Computed values

Calculations on an O atom (bonded to 2 Ga and 1 Zn; 2.52 Å from the defect) at interstitial H (charge -1; as a hydroxyl; nearest metals Zn at 2.3 Å, Zn at 2.4 Å, Zn at 2.6 Å, Ga at 2.8 Å and Ga at 3.5 Å) in amorphous In-Ga-Zn oxide (In:Ga:Zn = 1:2:1) with LAK on r²SCAN geometries (remark: such values missed their lab check; a learned potential made the glass; metals trap two of the electrons, and in HSE06 such forms are almost never as stable as charge +1; includes a lasting rearrangement of the glass) yield a quadrupole coupling C_Q of ¹⁷O of 4.04 MHz.

With ωB97M-V//r²SCAN+rVV10, we obtain for the reaction Sc(tfac)* + F* + Htfac(g) → Sc(tfac)2* + HF(g) (tfac = trifluoroacetylacetonate) at a top Sc atom (originally bonded to 5 F) on fivefold-coordinated site on ScF3(100) (in-plane supercell area: 1.62 nm2) (remark: not checked against measurements; a state may be metastable; includes a rearrangement of the surface) a reaction energy of the ligand's uptake of 0.39 eV.

With DFT (r2SCAN), we obtain for an O vacancy with added H and OH near the interface of SiO2 on Si(001) (model 3) (in the amorphous SiO2, 1.8 Å away from interface 1) (remark: one site in one model; its depth differs with its charge; this method missed its lab check) a O-H bond length (charge state 0) of 0.966 Å, a harmonic O-H stretch wavenumber (charge state 0) of 3697 cm-1, an anharmonic O-H stretch wavenumber (charge state 0) of 3487 cm-1, a harmonic O-D stretch wavenumber (charge state 0) of 2691 cm-1 and an anharmonic O-D stretch wavenumber (charge state 0) of 2580 cm-1.

With LAK on r²SCAN geometries, we obtain for an In atom (bonded to 6 O; to 7 O without the defect; 3.68 Å from the defect) at an O vacancy (charge +2; the missing O was bonded to 1 In and 2 Zn; nearest metals In at 2.2 Å, Zn at 2.3 Å, Zn at 2.5 Å, In at 3.2 Å and In at 3.7 Å) in amorphous In-Zn oxide (In:Zn = 5:1) (remark: such values missed their lab check, which had only other elements; a learned potential made the glass; the sign means little, as η is near 1) a quadrupole coupling C_Q of ¹¹⁵In of -263 MHz.

Calculations on a Zn atom (bonded to 3 O and 1 H; to 4 O without the defect; 1.75 Å from the defect) at an O vacancy holding one H (charge +1; as H on metal; the missing O was bonded to 5 Zn; nearest metals Zn at 2.1 Å, Zn at 2.1 Å, Zn at 2.4 Å, Zn at 2.4 Å and Zn at 2.8 Å) in amorphous Ga-Zn oxide (Ga:Zn = 1:5) with HSE06 on r²SCAN geometries (remark: such values missed their lab check; a learned potential made the glass) yield a quadrupole coupling C_Q of ⁶⁷Zn of 17.1 MHz.

With DD-PBE0 on r²SCAN geometries, we obtain for tin interstitial in amorphous InGaZnO4 (+4 charge state, average over supercells) (remark: not checked against measurements; a learned potential made the glass; a lower path may be missing) a barrier to migrate 10 Å from its lowest site of 3.43 eV.

Calculations on a free-standing wire, 0.48 nm across and running along [0001], of niobium disilicide (NbSi2) in P6222 (one 8-atom Nb3Si5 unit per period, alternative magnetic configuration with atomic moments totaling 0.09 μB, the largest 0.2 μB) with DFT (r2SCAN) (remark: partly reconstructed from the ideal cut) yield a relative energy per 8-atom cell (above its nonmagnetic state) of -0.005 eV.

With HSE06-D3(BJ)//r²SCAN+rVV10 with a ωB97M-V cluster correction, we obtain for the reaction O-SnBr3* + H2O → O-SnBr2(OH)* + HBr (co-reactant's ligand exchange; following O-H* + SnBr4 → O-SnBr3* + HBr; the grafted Sn is bonded to one O of the surface) on (101) face of α-cristobalite (SiO2) bearing 4.9 single silanols (≡Si–OH) per square nanometre (computational cell spanning 1.63 nm^2) (remark: not checked against measurements) an adsorption energy before reaction (negative if bound) of -0.95 eV, a reaction energy (from the separated reactants to the separated products) of 0.59 eV, a reaction energy (from the separated reactants to the adsorbed products, before desorption) of 0.18 eV and a desorption energy of the gaseous product of 0.41 eV.